Computed values

near-interface F-decorated C_Si defect in the polar-face SiO2/4H-SiC stack, depth 3.2 Å in the 4H-SiC, SiO2 on Si-face (0001), interface 1 / r2SCAN (remark: one site in one model; a metastable level in HSE06; includes a wider rearrangement of the stack; its depth differs with its charge; the same calculation in HSE06 missed its lab check) / transition level above valence band of 4H-SiC (+2/+1): 0.00 eV